Crystal; System; Theory; Remark; Result
a-InGaZnO4 (6.9 OH/nm²); "band of the symmetric Si-Cl stretch of Cl bonded to Si (mixed with the Si-Si stretch of Si bonded to three Cl and Si; the highest in wavenumber of 3 such; one mode per cell) at the reacting site after the step O-H* + Si2Cl6 → O-Si(SiCl3)Cl2* + HCl (SiCl3 = trichlorosilyl), 1.2 nm² cell"; rev-vdW-DF2; "not checked against measurements; one small patch, and a learned potential made the glass; the product may have lower forms"; IR intensity per cell from the dynamic dipole normal to the surface 6.7 km/mol
a-SiO2 (4.1 OH/nm²); band of the Si-O stretch of OH bonded to Hf and Si (one mode per cell) at the reacting site after the step O-H* + (O)2Hf(NEtMe)2* → (O)3Hf(NEtMe)* + HNEtMe (earlier: Hf(NEtMe)4 binds at O-H and loses NEtMe as HNEtMe, then the grafted group loses NEtMe as HNEtMe to another O-H), 1.5 nm² cell; r²SCAN+rVV10; "not checked against measurements; one small patch, and a learned potential made the glass; the product may have lower forms"; IR intensity per cell from the dynamic dipole normal to the surface 4.4 km/mol
H-terminated Si(111) (one H per surface Si atom); "band of the antisymmetric Si-C stretch of CH3 bonded to Si (mixed with the rock of CH3 bonded to Si; 2 modes per cell) at the reacting site after the step Si-H* + SiMe3(NMe2) → Si-SiMe3* + HNMe2, 1.2 nm² cell"; r²SCAN+rVV10; "not checked against measurements; the product may have lower forms"; IR intensity per cell from the dynamic dipole normal to the surface 0.0 km/mol
NH2/NH-terminated β-Si3N4(0001) (6.0 NH2 nm⁻², 6.0 NH nm⁻²); "band of the rock of NH2 bonded to Si (the higher in wavenumber of 2 such; 4 modes per cell) at the reacting site after the step N-MoF5* + N2H4 → N-MoF4(NHNH2)* + HF (earlier: MoF6 binds at N-H and loses F as HF; one surface proton had also moved), 1.5 nm² cell"; DFT-PBEsol; "not checked against measurements; the product may have lower forms; rough, from few k-points"; sum of the two in-plane components of the infrared intensity per cell 570 km/mol